Simulation summary

With HSE12s, we obtain for the (10-10) surface plane of hexagonal IrV<sub>3</sub>Zr<sub>2</sub> [P6<sub>3</sub>/mmc] (t<sub>film</sub> = 8.9 Å) (remark: doubtful: it includes the strain energy of another functional's geometry) a surface energy of 2.44 J/m². Calculations on the (010) surface plane of orthorhombic Rh<sub>6</sub>Mg<sub>5</sub>Te [Cmmm] (t<sub>film</sub> = 19.7 Å) with BEEF-vdW (remark: doubtful: it includes the strain energy of another functional's geometry) yield a surface energy of 1.62 J/m². Calculations on the (100) surface plane of orthorhombic CaNaClBr<sub>2</sub> [Cmcm] (t<sub>film</sub> = 4.1 Å) with PET-OMat-S (machine-learned potential) yield a surface energy of 0.19 J/m². With SG4, we obtain for the (110) surface plane of orthorhombic AlGa<sub>4</sub>La [Cmcm] (t<sub>film</sub> = 4.3 Å) (remark: doubtful: it includes the strain energy of another functional's geometry) a surface energy of 0.96 J/m². Calculations on the (110) surface plane of orthorhombic Cu<sub>3</sub>Ag<sub>2</sub>Pt [Pmmm] (t<sub>film</sub> = 8.8 Å) with EAM (force field) yield a surface energy of 1.36 J/m². With PBEsol, we obtain for the (10-10) surface plane of hexagonal Zn<sub>3</sub>PtSc<sub>3</sub>Si<sub>2</sub> [P-62m] (t<sub>film</sub> = 16.9 Å) a surface energy of 1.72 J/m². With MACE-MPA-0 (machine-learned potential), we obtain for the (010) surface plane of orthorhombic Pd<sub>2</sub>B [Pnnm] (t<sub>film</sub> = 7.6 Å) a surface energy of 1.60 J/m². With PBEsol, we obtain for the (110) surface plane of tetragonal RuMnNbTi [P4mm] (t<sub>film</sub> = 6.4 Å) a surface energy of 2.90 J/m².